Simulation summary

At the WC level, SrCl2 (P63/mmc, No. 194) shows a computed VBM–CBM gap of 3.63 eV. Experiment gives SrCl2 (Fm-3m) a band gap of 7.5 eV.
At the PBEsol level, Fe2PtCo2Ni2 (C2/m, No. 12) (lattice fixed to that of Fe2PtPd2Ni2) shows a magnetization M of 1.54 μB per atom.
At the SevenNet-l3i5 (machine-learned potential) level, Zr2CrMnCo2 (Cmcm, No. 63) (under biaxial strain of -3% in the (100) plane) shows a strain energy of 23.76 meV/atom and a mean in-plane stress (negative in compression) of -9.144 GPa.
According to WC, TiPtGe (P-43m) (remark: doubtful: it includes the strain energy of another functional's geometry) has an energy difference ΔE with respect to the F-43m ordered configuration of 308.3 meV/atom.
At the r2SCAN level, Hf3Ti3CoSb2 (P-62m, No. 189) (lattice fixed to that of Hf3Zr3CoSb2) shows a mean density of states in a window of roughly ±0.2 eV centred on EF of 0.818 states/eV per atom, an arithmetic mean of the Voigt and Reuss shear moduli of 53.85 GPa, an aggregate Young's modulus Y (VRH) of 133.2 GPa, an elastic stiffness c11 of 167.2 GPa, an elastic stiffness c12 of 70.57 GPa and an elastic stiffness c13 of 40.16 GPa.
At the HSE06 level, Y2NiO4 (I4/mmm, No. 139) shows a volume of 11.9 Å3/atom.
At the r2SCAN level, Zr3Ti3CN2 (P31m, No. 157) shows a ΔHf of -1.12 eV per atom.
According to rev-vdW-DF2, TiMoReS6 (Cm, No. 8) has a ΔHf of -1.04 eV per atom.
According to EAM (force field), Ti3Fe2Pt (P4/mmm) (remark: doubtful: it relaxed to a cell whose proportions differ from the given one's by over 8%) has a lowest zone-center optical phonon frequency (negative if imaginary) of 96.32 cm⁻¹.
According to PET-OMat-S (machine-learned potential), Sc2Fe2Al (Immm, No. 71) has an arithmetic mean of the Voigt and Reuss shear moduli of 45.30 GPa, an aggregate Young's modulus Y (VRH) of 118.7 GPa, a VRH Poisson's ratio of 0.309, a longitudinal sound velocity vl (polycrystalline) of 5.926 km/s, a vt (polycrystal) of 3.113 km/s and a Debye temperature derived from elastic moduli of 409.3 K.
At the EAM (force field) level, FeCo4Cu3 (Pmmm, No. 47) (under biaxial strain of +1% in the (100) plane) shows a volume of 11.5 Å3/atom.
At the PET-OMat-S (machine-learned potential) level, Cu7S5SeTe (R3m, No. 160) shows an elastic stiffness c44 of 11.49 GPa, a VRH Poisson's ratio of 0.427, a longitudinal sound velocity vl (polycrystalline) of 4.258 km/s, a vt (polycrystal) of 1.516 km/s and a Debye temperature derived from elastic moduli of 192.3 K.
At the WC level, Hf4MoSi3 (I4/mcm, No. 140) (under biaxial strain of +1.6% in the (110) plane) shows a computed VBM–CBM gap of 0.00 eV.
According to TM, Be3Zn3Se4Te2 (P3m1) has a hole effective mass (harmonic mean over directions) of 0.326 mₑ.
At the LAK level, NbSe (P4/nmm, No. 129) shows a computed VBM–CBM gap of 0.00 eV.
According to r2SCAN, CrZnO2 (R-3m, No. 166) has a mass per unit volume of 5.418 g/cc, an average nearest-neighbor distance ⟨dNN⟩ of 1.995 Å, a unit-cell parameter a of 2.938 Å, a unit-cell edge length c of 18.38 Å and an average distance from the Cr site to its 6 nearest neighbors of 1.981 Å.
According to HSE06, LaNiGa3 (I4mm, No. 107) has a mean density of states in a window of roughly ±0.2 eV centred on EF of 0.342 states/eV per atom.
At the r2SCAN level, Ru5Cu2Ni (R-3m) shows a magnetization M of 0.26 μB per atom.
According to r2SCAN+rVV10, CrMn3Ni2 (Amm2, No. 38) has a volume of 10.5 Å3/atom.
According to PBEsol, Y2FeC2 (C2/m, No. 12) (under biaxial strain of -3% in the (001) plane) has a first-shell C bond distance (max.) of 1.888 Å and a strain perpendicular to the (001) plane of 2.048 %.
At the r2SCAN+rVV10 level, SrCaMg2Ag4 (Pmm2, No. 25) (biaxially strained by +2.4% in the (010) plane, cell otherwise fixed) shows a mean density of states in a window of roughly ±0.2 eV centred on EF of 0.450 states/eV per atom.
At the HSE06 level, La3Au3Bi4 (I-43d) shows a unit-cell parameter a of 10.36 Å, a mass per unit volume of 11.03 g/cc, an average nearest-neighbor distance ⟨dNN⟩ of 2.989 Å, a d_min(Au–first shell) of 2.911 Å and a first-shell Au bond distance (max.) of 3.171 Å.
According to PBEsol, Ca2CoOsO6 (I4/m, No. 87) has a volume of 11.1 Å3/atom.
At the HSE06 level, Fe3Cu (P63/mmc, No. 194) shows a magnetization M of 2.12 μB per atom.